Calculated properties

At the DLPNO-CCSD(T)/CBS//B3LYP-D4 plus ωB97M-V/SMD solvation level, the aqueous SiF3-H + HF2⁻ reaction (Si-H bond broken) (with 3 extra explicit water molecules and 1 M etchant, via an associative route) (remark: this method missed its lab check; no saddle was found, so a constrained structure stands in for it; in ωB97M-V/SMD it lies below a neighboring minimum, so is no barrier from that side) shows a Gibbs energy of the first transition state relative to the separated reactants (Si-F forms, 25 °C) of 30.5 kJ/mol.

At the PBEsol level, perovskite SrHfO3 with 1 Hf replaced by Nb and 1 O by N in a supercell of 8 formula units (minimum-energy configuration among those sampled, fully optimized, P1 symmetry, a ≤ b ≤ c in pseudocubic notation, monodomain, clamped-cell response at 0 K) (remark: the same calculation in r2SCAN+rVV10 missed its lab check; the cell is polar, so this may be a frozen ferroelectric's response) shows a lowest principal static permittivity of 29.5, a middle principal static permittivity of 34.8 and a highest principal static permittivity of 37.4.

At the optB88-vdW//rev-vdW-DF2 level, the reaction cyclo[CH2CH2CH2CH2CH]* → cyclo[CH2CH2CH2CHCH]* + H* on N-terminated ε-TaN(10-11) (remark: not checked against measurements) shows a reaction energy (each species adsorbed separately) of -0.73 eV.

According to r2SCAN, Ru interstitial in hydrogenated amorphous silicon (a-Si:H, 10 at.% H) (net charge +2, mean of per-cell minimum-energy sites) (remark: this method missed its lab check; a learned potential made the glass; charge or spin leaves the guest in some cells) has a distance from Ru to its nearest atom of 2.08 Å.

According to HSE06, interstitial As in 3C-SiC (F-43m) (remark: the guest may have taken a host atom's site) has a distance from the As atom to its nearest neighbour, C (charge +5) of 1.90 Å, a distance from the As atom to its nearest neighbour, Si (charge +2) of 2.20 Å and a distance from the As atom to its nearest neighbour, Si (charge +1) of 2.20 Å.

According to RPBE ΔSCF on r2SCAN+rVV10 geometries, a Mo atom (in ClMoO2; bonded to 2 O and Cl, and to Cu of the surface) of reacted MoO2Cl2 (split into ClMoO2 (on Cu) and Cl (on Cu)) on bare Cu(100) surface (surface concentration Γ = 0.99 nm⁻²) (remark: its lab check passed, but had no case like this; its calibration, in a metal, may not carry over; other products may be lower; less sure for a transition metal in a compound) has a core-level Mo 3d5/2 binding energy (from the Fermi level, calibrated to one measured line) of 229.20 eV.

At the r2SCAN level, an O vacancy in C-type Y2O3 (charge +2, atom: Y with 5 O at 2.13 to 2.27 Å, 2.6 Å from the defect) shows a Bader charge of Y (ground state) of 2.16 e and a change in the Bader charge of Y (from the perfect crystal) of -0.04 e.

According to HSE06, LiPdAl2 (Fm-3m) (geometry optimized at the r²SCAN level) has a product ρλ of resistivity and mean free path (constant mean free path) of 10.8 ×10⁻¹⁶ Ω m².

At the ωB97M-V//r2SCAN+rVV10 level, the reaction PH3(g) + H* → PH2* + H2(g) (exchange with a surface group; the two bonds swap partners) at a surface Si atom on hydrogen-terminated Si(001)-2×1 surface, in-plane strain −3.0% (positive = tensile) (A = 2.22 nm² per surface cell) (remark: not checked against measurements) shows an adsorption energy before reaction (negative if bound) of -0.23 eV, a reaction energy (from the separated reactants to the separated products) of -0.21 eV, a reaction energy (from the separated reactants to the adsorbed products, before desorption) of -0.25 eV and a desorption energy of the gaseous product of 0.03 eV.

According to HSE06, Hf0.5Zr0.5O2 (polar orthorhombic, Pca2_1) co-doped with Ga on 6.25% and Sc on 6.25% of cation sites, with charge-compensating vacancies on 3.12% of the O sublattice (fully relaxed, single Hf14Zr14Ga2Sc2O62 SQS) (remark: the polar phase is strongly distorted; a more distorted form of the stress-free polar phase is lower) has a mean static permittivity (at fixed strain) of 23.9, a static permittivity along the long axis a (at fixed strain) of 19.8, a static permittivity along b (at fixed strain) of 24.0 and a static permittivity along the polar axis c (at fixed strain) of 27.8.

At the harmonic transition-state theory on r2SCAN+rVV10//rev-vdW-DF2 level, the reaction Cu(hfac)2* → Cu(CF3C(O)CC(CF3)O)(hfac)* + H* on Al-terminated θ-CuAl2(001) precovered with 3.8 CH3 per nm² (1.83 nm² cell, hfac: hexafluoroacetylacetonate) (remark: the same calculation in rev-vdW-DF2 missed its lab check on clean surfaces' barriers; the surface itself rearranges; the search may have missed a lower arrangement of the layer; may be too fast, as any rise to the separated fragments isn't counted) shows a log10 of the reaction probability per collision from the gas (300 °C, if the layer doesn't block it) of 0.0.

According to r2SCAN, Cl at the coincidence interface of Cu(111) with Si-terminated 3C-SiC(111) (substituting for Cu 1.2 Å from the interface plane, one solute atom per 0.72 nm², matched at 13:9 surface cells, rotated by 13.9°, SiC strained by -1.4% and -1.4%) (remark: not checked against measurements; an idealized interface, with no sites tried inside the SiC) has a segregation energy from a substitutional site in bulk Cu (negative if bound) of -1.56 eV.

According to r2SCAN+rVV10//rev-vdW-DF2, the reaction Ti(C2H4)Br3* → TiBr3* + C2H4* on Al-terminated Al3Ti(110) (remark: this method puts whole depositions too far uphill; may include the slab's own magnetism; the program warned about an electronic state) has a reaction energy (each species adsorbed separately) of 0.37 eV.

According to PBEsol, Ru at the Mo position in alpha-MoSi2 (I4/mmm) (remark: not checked against measurements) has a relaxation volume of -1.8 Å³, a slope of the formation energy with tensile biaxial strain in the (001) plane of 3 meV/% and a slope of the formation energy with tensile strain under uniaxial stress along [100] of 1 meV/%.

According to r2SCAN+rVV10, the reaction aniline → C6H6N* + H* (by C-H scission) on pristine W(110) (A = 1.13 nm² per cell) has a Bader charge of the reacting W atom at the transition state of 0.33 e, a Bader charge of the reacting C atom at the transition state of -0.46 e and a Bader charge of the reacting H atom at the transition state of -0.14 e.

At the PBE0-D3(BJ)/SMD//B3LYP-D4 level, the aqueous cleavage of the B-N bond of B(OH)2-NHSiH3 (a cluster model of SiBN) by OH⁻ (3 further explicit waters, etchant at 1 mol/L, associative path) (remark: this method missed its lab check; the change with temperature is unreliable) shows a log10 of the Eyring rate per bond in s⁻¹ (80 °C, 1 mol/L of etchant) of 2.6.

At the transition-state theory on r2SCAN+rVV10 level, the ligand transfer F* + BCl3 → Cl* + BFCl2, which hands Cl to a top Zr atom (originally bonded to 5 F and 3 O; already with 2 Cl in place of as many F) on fluorinated m-ZrO2(-111) with 18.0 F/nm² (surface area of 1.33 nm² per cell) (remark: this method missed its lab check on barriers; a surface atom is also pulled from its site; the starting surface has a lower form; the surface is metastable, as it has a lower form) shows a log10 of the rate of crossing the barrier in s⁻¹ (from the gas at 1 Torr, per free site, 150 °C) of -5.0, a log10 of the rate of crossing the barrier in s⁻¹ (from the gas at 1 Torr, per free site, 250 °C) of -3.9, a log10 of the rate of crossing the barrier in s⁻¹ (from the gas at 1 Torr, per free site, 350 °C) of -3.1, a log10 of the rate constant of crossing the barrier in s⁻¹ (from the adsorbed state, 150 °C) of 0.6, a log10 of the rate constant of crossing the barrier in s⁻¹ (from the adsorbed state, 250 °C) of 2.6 and a log10 of the rate constant of crossing the barrier in s⁻¹ (from the adsorbed state, 350 °C) of 4.0.

At the ωB97M-V//ωB97X-D3(BJ) level, Hf–NCO bond cleavage in gas-phase Hf(NCO) (remark: not checked against measurements; an atom's spin-orbit lowering may be too small) shows a bond dissociation energy at 0 K of 5.23 eV.

At the LAK on r2SCAN geometries level, a Ga atom (neighbours O at 1.87, 1.87 and 1.90 Å; H at 1.77 Å; nearest metal Zn at 2.90 Å; 1.74 Å from the defect) at an O vacancy holding one H (charge 0; as H on metal; the missing O was bonded to 3 In and 1 Ga; nearest metals Ga at 1.7 Å, In at 2.0 Å, In at 2.3 Å, In at 2.5 Å and Ga at 3.4 Å) in amorphous-phase InGaZnO4 (remark: a learned potential made the glass; this form is never the stable one in HSE06) shows a net s spin on the atom (in its PAW sphere) of 0.032 electrons, a net p spin on the atom (in its PAW sphere) of 0.055 electrons and a net d spin on the atom (in its PAW sphere) of 0.011 electrons.

At the HSE06 ΔSCF on r2SCAN+rVV10 geometries level, a surface Ge atom (bonded to H and 3 Ge; 0.4 Å below the adsorbate-free surface's top heavy atom) beside reacted GeH4 (split into GeH3 (on Ge) and H (on Ge)) on clean Ge(100)-p(2×2) surface with asymmetric dimers (surface concentration Γ = 0.78 nm⁻²) (remark: its lab check passed, but had no case like this; a 3p hole stands in for the 3d one; other products may be lower) shows a core-level Ge 3d5/2 binding energy (from the vacuum level of the adsorbate-free surface, calibrated to one measured line) of 33.45 eV and a core-level Ge 3d5/2 binding-energy shift (relative to the substrate's own line) of -0.37 eV.

According to r2SCAN+rVV10, octafluorocyclobutane adsorbed on Si0.5Ge0.5(100), with OH on each dimer's Si and H on its Ge, on alternate sides of the row (molecular adsorption, coverage 0.82 nm⁻²) (remark: not checked against measurements; one random arrangement of the alloy) has an adsorption energy (negative if bound) of -0.45 eV.

According to r2SCAN, an O atom (bonded to 2 In, 1 Ga and 1 Zn; 3.61 Å from the defect) at interstitial H (charge -1; as H on metal; nearest metals In at 1.9 Å, In at 2.0 Å, Ga at 2.8 Å, Ga at 3.0 Å and In at 3.3 Å) in amorphous In-Ga-Zn oxide (In:Ga:Zn = 2:2:1) (remark: not checked against measurements; a learned potential made the glass; usually not the lowest form at this charge; without the cell's charged background, about 0.2 eV higher per unit of positive charge; with the core hole its sign may differ) has an initial-state O 1s binding-energy shift (relative to its element's mean in the defect-free film) of 0.04 eV and an initial-state O 1s binding-energy shift (relative to the same atom without the defect) of -0.05 eV.

At the scalar-relativistic MP2 level, an isolated neutral Ni–As atom pair (lowest electronic state found, head-on collision, vs. center-of-mass energy) (remark: not checked against measurements) shows a distance of closest approach (at 100 eV) of 0.991 Å.

At the ωB97M-V//r2SCAN+rVV10 level, the reaction Ga(CH3)3(g) → Ga(CH3)2* + CH3* (dissociative adsorption; Ga(CH3)2 goes to the P atom and CH3 to the In atom) at the two atoms of one dimer (bare In and bare P) on mixed-dimer (2×4) reconstruction of clean InP(001) (A = 2.77 nm² per surface cell) (remark: not checked against measurements) shows an adsorption energy before reaction (negative if bound) of -0.85 eV and a reaction energy (from the separated reactants to the product) of -1.18 eV.

According to r2SCAN with spin–orbit coupling + Boltzmann transport with a constant mean free path, BaPd2P2 (P4/mmm) (geometry optimized at the r²SCAN level) (remark: not checked against measurements) has a transverse orbital magnetoresistance Δρ/ρ (averaged over three axes, with field times mean free path at 100 T nm) of 0.37 %, a transverse orbital magnetoresistance Δρ/ρ (averaged over three axes, with field times mean free path at 1000 T nm) of 12 %, a longitudinal orbital magnetoresistance Δρ/ρ (averaged over three axes, with field times mean free path at 100 T nm) of 0.086 % and a longitudinal orbital magnetoresistance Δρ/ρ (averaged over three axes, with field times mean free path at 1000 T nm) of 2.1 %.

At the HISS level, the N dopant at the O site of amorphous In-Ga-O with cation ratio In:Ga = 3:1 (O site with original O–In bond lengths of 2.15, 2.16, 2.17 and 2.21 Å, EF at the CBM, referenced to ½N2 and ½O2) (remark: a learned potential made the glass; not checked against measurements, and a related check on crystals missed; one site in one model) shows a formation energy (charge -1) of 3.61 eV.

According to harmonic transition-state theory on RPBE//rev-vdW-DF2, the reaction Ir(acac)(CO)2* + O* → Ir(CO)2* + CH3C(O)2CHC(CH3)O* on Ir(211) (acac: acetylacetonate) (remark: the saddle is only one stage's, and another may be higher; DFT didn't follow the whole path; the saddle is mainly another motion than the bond's breaking) has a log10 of the forward rate constant in s⁻¹ (200 °C, per site at unit coverages) of -14.7, a log10 of the forward rate constant in s⁻¹ (300 °C, per site at unit coverages) of -10.2, a log10 of the forward rate constant in s⁻¹ (400 °C, per site at unit coverages) of -7.0 and a log10 of the backward rate constant in s⁻¹ (300 °C, per site at unit coverages) of -5.1.

At the optB88-vdW//rev-vdW-DF2 level, CH3C(CH)(O)C(CH)CH2 on Ru(10-11) (remark: the same calculation in rev-vdW-DF2 missed its lab check) shows a formation energy (against CH4(g), H2O(g) and H2(g)) of 4.88 eV.

According to r2SCAN+rVV10, a freestanding (110)-oriented tetragonal HfO2 (P42/nmc) thin film with a thickness of 6 cation layers (orientation referred to a 3.6 Å × 3.6 Å × 5.2 Å cell, 2×1 periodic cell, uncovered faces, symmetry kept fixed) (remark: not checked against measurements; keeps its phase only while its symmetry is held) has a mean cation Bader charge in cation layer 1 (counted from the surface, mean of both faces) of 2.59 e, a mean cation Bader charge in cation layer 2 (counted from the surface, mean of both faces) of 2.67 e and a mean cation Bader charge in cation layer 3 (counted from the surface, mean of both faces) of 2.66 e.

According to HSE06-D3//r2SCAN+rVV10, adsorbed C2H4 on CH3-terminated amorphous SiO2, with 4.1 CH3 per nm² bonded to surface Si (coverage 0.69 per nm², reacted: C3H7 (with CH3 from the surface, on Si)) (remark: not checked against measurements; one small patch, and a learned potential made the glass; other products may be lower) has a reactive adsorption energy from the gas (negative if exothermic) of -1.32 eV.

According to PBE0-D3(BJ), the gas-phase reaction Ga(NMe2)(OH)2 → Ga(OH)2 + NMe2 has a Ga-N distance to the leaving ligand in the reactant of 1.795 Å, a total Wiberg-Mayer bond order to the leaving ligand of 0.93, a relaxed force constant of the bond that breaks of 399 N/m, a Bader charge on the leaving ligand in the reactant of -0.51 e and an electronic dissociation energy to unrelaxed fragments of 307 kJ/mol.

At the HSE06 level, interstitial Fe in zinc-blende AlAs (F-43m) shows a distance from the Fe atom to its nearest neighbour, As (charge +2) of 2.48 Å, a distance from the Fe atom to its nearest neighbour, Al (charge +1) of 2.55 Å and a distance from the Fe atom to its nearest neighbour, Al (charge 0) of 2.47 Å.